hydroxylated α-cristobalite SiO2(101) with 4.9 single silanols per nm², reaction O-SbCl2* + H2S → O-SbCl(SH)* + HCl (co-reactant's ligand exchange; following O-H* + SbCl3 → O-SbCl2* + HCl; the grafted Sb is bonded to one O of the surface), surface cell area 1.63 nm² by r2SCAN+rVV10 => qB(reacting Sb, TS) 1.75 e, qB(reacting Cl, TS) -0.65 e, qB(reacting S, TS) -0.20 e, qB(reacting H, TS) 0.28 e
Ta2N (space group P-31m), interstitial Sb by RPBE on r2SCAN geometries (remark: not checked against measurements) => dissolution energy of Sb, referenced to bulk Sb 8.80 eV
Si2N2O/Si(001) interface, N atom (bonded to 3 Si at 1.69 to 1.79 Å; 4.5 Å from the defect's centre; 0.7 Å into the amorphous Si2N2O from the interface) at an N vacancy (charge -1; 3.2 Å into the amorphous Si2N2O from the interface) in a stack by r2SCAN ΔSCF on HSE06 geometries (remark: atoms' shifts narrowly missed their lab check; one small model of the interface) => ΔBE (N 1s, same atom, with defect minus without) -0.31 eV
amorphous In-Ga-Zn-O (In:Ga:Zn = 5:1:3), 40 In atoms, defect-free, melt-quenched sample 5 by HSE06 on r2SCAN geometries (remark: such values missed their lab check, which had only other elements; a learned potential made the glass) => ¹¹⁵In C_Q magnitude averaged over all sites 217 MHz, site-averaged magnitude of the ¹¹⁵In NMR quadrupolar coupling C_Q (19 sites with 5 O in the first coordination shell) 255 MHz, site-averaged magnitude of the ¹¹⁵In NMR quadrupolar coupling C_Q (19 sites with 6 O in the first coordination shell) 183 MHz
amorphous In-Ga-Zn-O (In:Ga:Zn = 1:3:2), O atom (neighbours Ga at 1.93 Å (which has 5 O), Ga at 1.99 Å (5 O), Ga at 2.03 Å (4 O), In at 2.28 Å (5 O); 2.35 Å from the defect) at an O vacancy (charge 0; the missing O was bonded to 1 In and 2 Ga; nearest metals Ga at 1.6 Å, Ga at 1.8 Å, In at 2.5 Å, Ga at 3.0 Å and Zn at 3.2 Å) by r2SCAN with a full core hole (remark: such values missed their lab check; a learned potential made the glass) => O K-edge absorption onset shift relative to the same atom without the defect -0.56 eV, O K-edge absorption centroid shift relative to the same atom without the defect -0.41 eV
tungsten (space group Im-3m), randomly distributed Pd_W substitutional defects, c = 12.0/100 per lattice site by PBEsol => RMS atomic displacement from lattice sites 0.06 Å, largest principal strain against the equal-volume perfect lattice in any cell, good to 2 points 0.3 %
gas-phase reaction of MoI4 with CH4 giving the oxidative-addition product MoH(CH3)I4 by CCSD(T)//ωB97X-D3(BJ) (remark: the same calculation in ωB97M-V missed its lab check on activation energies; its basis overbinds saddles with such heavy atoms, so the barrier is probably too low) => enthalpy of the singlet transition state relative to the separated reactants at 298 K 181.2 kJ/mol
Ge–H oxidation reaction of GeH2(GeH3)-H (a model cluster for germanium) with the ClO⁻ ion in aqueous solution, oxidation in a single elementary step, 1 molar etchant, 3 more waters included explicitly by ωB97M-V/SMD//B3LYP-D4 (remark: this method missed its lab check; B3LYP-D4 and ωB97M-V disagree, so the saddle may be misplaced; only the oxidant's O transfer was searched, and its Cl transfer may be much faster; ωB97M-V's barriers for Ge and SiGe are far above those from measured etch rates) => ΔG‡ component at 25 °C from the electronic energy in vacuum 77.2 kJ/mol, contribution of implicit solvation to the free energy of activation at 25 °C -2.5 kJ/mol, ΔZPE term of the free-energy barrier ΔG‡ at 25 °C 3.6 kJ/mol, ΔH_therm contribution to ΔG‡(25 °C) -2.5 kJ/mol, entropic contribution (−TΔS‡) to the Gibbs free energy of activation at 25 °C 58.0 kJ/mol
monoclinic hafnium oxide, nitrogen-on-oxygen substitution (N_O), 3-coordinated O site, defect charge +4, 1 unpaired electron, N off-centre in a vacancy–interstitial-like configuration, phonon scattering by free carriers omitted, defect density 1×10²⁰ cm⁻³, directional average by HSE06 (partly with r2SCAN force constants) + T-matrix and Boltzmann transport (remark: the same calculation in r2SCAN missed its lab check on dopants that give free carriers; the defect's scattering is probably a little low; leaves out scattering by the defect's spin or reorientation; the host's anharmonic force constants fit less well than usual) => lattice thermal conductivity κL at room temperature for a boundary mean free path of 20 nm 4.22 W/m-K, lattice thermal conductivity κL at room temperature for a boundary mean free path of 100 nm 6.10 W/m-K, lattice thermal conductivity κL at room temperature for a boundary mean free path of 1000 nm 8.36 W/m-K
interstitial B at the coincidence interface of B20 CoSi(001) with Ta-terminated WC-type TaN(0001), 1.54 nm² of interface per solute atom, surface cell ratio 8:21, relative rotation 0°, residual TaN strain -0.5% / -1.5% by RPBE (remark: not checked against measurements; an idealized interface, with no sites tried inside the TaN; the interface was relaxed in a higher electronic state) => segregation energy at the most stable site, relative to an interstitial site in bulk CoSi (negative = favourable) -2.54 eV
non-crystalline InGaZnO4 formed by cooling at 270 kelvin per picosecond, In atom (neighbours O at 2.07, 2.12, 2.17, 2.18 and 2.20 Å; nearest metal In at 3.29 Å; 6.44 Å from the defect) at an O vacancy holding one H (charge 0; as H on metal; the missing O was bonded to 2 In and 1 Zn; nearest metals In at 2.0 Å, Zn at 2.1 Å, In at 2.6 Å, Ga at 3.2 Å and Ga at 3.3 Å) by r2SCAN (remark: a learned potential made the glass; it may ionize in a larger cell; this form is never the stable one in HSE06) => s contribution to the local spin moment in the PAW sphere 0.009 electrons, atomic p spin population (PAW sphere) 0.002 electrons, on-site d spin population (PAW sphere) 0.000 electrons
monolayer of MoS2, then modified (added Cl: 8.6 per nm²), recoil ejection of MoCl5 from the surface, kick along the outward normal to the group MoCl5 as a whole, which has 1 Mo-S bond to the surface and whose Mo lies 1.66 Å below the highest atom, 1.40 nm² cell at 0 K, one trajectory after a recoil of 1.24 eV by r2SCAN molecular dynamics => force pulling the MoCl5 fragment back toward the surface at 810.12 fs 0.05 eV/Å, force pulling the MoCl5 fragment back toward the surface at 958.75 fs 0.06 eV/Å
copper (space group Fm-3m), gallium as a solute on the (100) face, (9 -1 1) vicinal without reconstruction, 11.4 Å wide terraces separated by steps running along [011], Ga–Ga spacing 7.6 Å parallel to the steps by RPBE on rescaled PBEsol geometries (remark: the same calculation in r2SCAN+rVV10 missed its lab check; the binding is too near zero to tell its sign) => step-edge binding energy Eb (most favourable terrace site to most favourable step site, positive for attraction to the step) 0.05 eV, change in step energy per unit length on moving Ga from the terrace to the step -6 meV/Å, log10 of the step-to-terrace site occupancy ratio (most stable site of each, dilute Boltzmann estimate at 25 °C) 0.8, log10 of the step-to-terrace site occupancy ratio (most stable site of each, dilute Boltzmann estimate at 200 °C) 0.5, log10 of the step-to-terrace site occupancy ratio (most stable site of each, dilute Boltzmann estimate at 400 °C) 0.4
dimolybdenum carbide (space group Pbcn), cadmium interstitial migration, cell edges ordered a < c < b by r2SCAN (remark: not checked against measurements) => Em along [001] 0.56 eV, 3D migration barrier 1.69 eV, highest saddle-point energy along the Cd diffusion path relative to bulk Cd 8.17 eV
4H-silicon carbide, complex of a fluorine-on-carbon substitution and a gallium-on-silicon substitution (F_C–Ga_Si), lowest-energy configuration for each charge state by DD-r2SCAN (remark: not checked against measurements) => ε(0/+2) − Ev 1.72 eV, pressure coefficient of the (+2/0) transition level relative to the valence band maximum 4 meV/GPa, linear pressure coefficient of E_CBM − ε(+2/0) -1 meV/GPa
hydroxylated h-La2O3(0001) with 10.0 OH nm⁻², surface O atom (bonded to 2 La, and to Ta of the adsorbate; 0.2 Å below the adsorbate-free surface's top heavy atom) beside the adsorbed product of the step O-Ta(NtBu)(NEt2)2* + H2O → O-Ta(NtBu)(NEt2)(OH)* + HNEt2 (earlier: Ta(NtBu)(NEt2)3 binds at O-H and loses NEt2 as HNEt2), θ = 0.83 nm⁻² by r2SCAN on r2SCAN+rVV10 geometries (remark: one of several forms of this termination; the surface is metastable, as it has a lower form; the product may have lower forms) => Bader charge on O in the ground state -1.26 e
hafnon (hafnium silicate), complex of a lanthanum-on-hafnium substitution and a nitrogen-on-oxygen substitution (La_Hf–N_O), defect charge 0, Cs point symmetry by RPBE at r2SCAN's lattice => d(N–Si) at the defect 1.745 Å
free-standing (001) slab of polar orthorhombic (Pca21) ZrO2 with 6 cation layers, Ps along c, 1 × (Cl⁻ on the + face, H⁺ on the − face) adsorbed per cell of area 27 Å² by PBEsol on r2SCAN+rVV10 geometries (remark: not checked against measurements; rough, as the bare film leaves this phase) => formation energy per pair of surface charges from the clean film and HCl (negative when energetically favoured) -1.076 eV
tetragonal strontium titanate, complex of an aluminum-on-titanium substitution and a niobium-on-titanium substitution (Al_Ti–Nb_Ti), charge 0, atom: Nb with 6 O at 1.96 to 1.99 Å, part of the defect by HSE06 ΔSCF on r2SCAN geometries (remark: such values missed their lab check, which had only other elements) => Nb 3d core-level binding energy shift relative to substitutional Nb on the Ti site in charge state +1 -0.02 eV
ordered Hf0.5Zr0.5O2 (space group Pc), complex of a silicon-on-hafnium substitution and a strontium-on-hafnium substitution (Si_Hf–Sr_Hf), polar orthorhombic phase, Hf and Zr in alternate (001) planes, charge -1, spin 1/2, about C1 symmetry, nucleus: Sr with 8 O at 2.35 to 2.93 Å, part of the defect, 4.54 Å from the atom with the most spin by HSE06 (remark: this charge is never the stable one; the isotropic part lacks core polarization) => ⁸⁷Sr hyperfine principal value A1 (ordered by increasing magnitude) -3.12 MHz, intermediate-magnitude principal value of the ⁸⁷Sr hyperfine tensor -3.12 MHz, ⁸⁷Sr hyperfine principal component Azz (largest in magnitude) -6.95 MHz
Te-substituted AlP (F-43m, 3.12% Te occupancy on the P site, 7.6×10²⁰ cm⁻³), regularly spaced neutral dopants, constrained to the pristine r2SCAN cell, no SO coupling by LAK on r2SCAN geometries (remark: not checked against measurements) => calculated EC − EV of the undoped host 2.399 eV
Si(100)-(2×1), with one H on each dimer atom, band of the antisymmetric Al-C stretch of CH3 bonded to Al (one mode per cell) at the reacting site after the step Si-H* + AlMe3 → Si-AlMe2* + CH4, 1.2 nm² cell by PBEsol (remark: not checked against measurements; the product may have lower forms; rough, from few k-points) => per-cell infrared absorption intensity summed over x and y in the surface plane 100 km/mol
cubic indium phosphide (space group F-43m), ruthenium-on-indium substitution (Ru_In), net magnetization 1 μB (q = 0), 2 μB (q = -1) by DD-r2SCAN (remark: such values missed their lab check) => E_opt (vertical), electron photoionization to the conduction band from charge -1 0.35 eV, vertical luminescence energy for valence-band hole capture, initial defect charge -1 1.12 eV
indium gallium oxide (amorphous, 2 In per 1 Ga), O atom (bonded to 3 In and 1 Ga; 2.36 Å from the defect) at an O vacancy holding two H (charge +2; as one H on metal and a hydroxyl; the missing O was bonded to 2 In and 1 Ga; nearest metals Ga at 1.9 Å, In at 2.2 Å, In at 2.2 Å, In at 3.4 Å and In at 3.7 Å) by LAK on r2SCAN geometries (remark: such values missed their lab check; a learned potential made the glass) => C_Q(¹⁷O) 2.05 MHz
the reaction Co(iPr-dad)2* → Co(iPr-dad)* + iPr-dad* on Si-terminated CoSi2(111) precovered with 6.1 H per nm², 1.49 nm² cell, iPr-dad: 1,4-diisopropyl-1,4-diazabutadiene by harmonic transition-state theory on RPBE//rev-vdW-DF2 (remark: a structure isn't fully relaxed; may be too fast, as any rise to the separated fragments isn't counted; the reactant is unbound in this method, so this means little) => base-10 logarithm of the forward reaction rate constant in s⁻¹ at 200 °C -8.3, base-10 logarithm of the forward reaction rate constant in s⁻¹ at 300 °C -4.7, base-10 logarithm of the forward reaction rate constant in s⁻¹ at 400 °C -2.2
calcium fluoride (space group Fm-3m), complex of an yttrium-on-calcium substitution and a fluorine vacancy defect (Y_Ca–Vac_F), charge 0, atom: Y with 7 F at 2.29 to 2.50 Å, part of the defect by r2SCAN => ground-state Bader charge of Y 1.33 e
sapphire (alumina), complex of a hafnium-on-aluminum substitution and a lanthanum-on-aluminum substitution (Hf_Al–La_Al), charge +2, spin 1/2, about C1 symmetry, nucleus: O with 4 Al at 1.88 to 2.23 Å and 1 O at 2.08 Å, with the most spin by PBEsol on HSE06 geometries => isotropic ¹⁷O hyperfine constant A_iso -33.7 MHz, uniaxial hyperfine constant b of the oxygen-17 nucleus (A∥ = a + 2b) -64.0 MHz, eQV_zz/h at the ¹⁷O nucleus -5.53 MHz, net unpaired spin inside the atomic Voronoi polyhedron 0.398 electrons
amorphous In-Zn oxide (In:Zn = 5:1), O atom (bonded to 4 In; 3.42 Å from the defect) at an O vacancy holding one H (charge +1; as H on metal; the missing O was bonded to 3 In; nearest metals In at 2.0 Å, In at 2.3 Å, In at 2.3 Å, Zn at 3.0 Å and In at 3.4 Å) by r2SCAN (remark: not checked against measurements; a learned potential made the glass; without the cell's charged background, about 0.2 eV higher per unit of positive charge; with the core hole its sign may differ) => O 1s binding energy shift in the initial-state approximation, relative to the O mean in the pristine film 0.16 eV, O 1s binding energy shift without final-state effects, relative to the same atom in the absence of the defect 0.02 eV
Ti2AlC (space group P63/mmc), V_Al–N complex by RPBE on rescaled r2SCAN geometries (remark: not checked against measurements) => log₁₀(N_vac/N_host) for a trapped N fraction of 0.5 at T = 100 °C -3.7, log₁₀(N_vac/N_host) for a trapped N fraction of 0.5 at T = 400 °C -2.6, log₁₀(N_vac/N_host) for a trapped N fraction of 0.5 at T = 800 °C -2.2
Pb-doped InGaZnO4 (R3m, 6.25% of In sites, 7.7×10²⁰ cm⁻³), non-SOC calculation, crystal with distinct Ga and Zn layers, ordered array of charge-neutral dopants, undoped lattice constants from r2SCAN by TASK on r2SCAN geometries (remark: not checked against measurements) => ΔEV on doping (host-core aligned) 0.004 eV, unfolded weight at the valence band edge Ev 99 %, Pb character of the VBM 0.0 %, VBM spin splitting (minority − majority) 0.004 eV
clean molybdenum (110) surface, ordered monolayer of the alcohol C10H5F17O (R-OH → RO* + ½ H2, R = 1H,1H,2H,2H-perfluorodecyl), Γ = 2.38 molecules nm⁻², 1/cell by r2SCAN+rVV10 on rev-vdW-DF2 geometries (remark: not checked against measurements) => monolayer formation energy per molecule from the uncoated substrate and the vapor (negative values favorable) -2.61 eV, bare-substrate work function 4.76 eV
elementary step Ru(CH3)Cl3* + H* → RuCl3* + CH4* on Al/Ru-terminated RuAl(110) by rev-vdW-DF2 (remark: the saddle is only one stage's, and another may be higher; DFT didn't follow the whole path) => length of the breaking Ru-C bond in the transition state 2.16 Å, TS C···H distance (bond formation) 1.49 Å, transition-state imaginary-mode wavenumber with immobile slab atoms, sign dropped 357 cm⁻¹, q_Bader(ads) at the TS -1.31 e, E_ZPE(TS) − E_ZPE(IS) 0.01 eV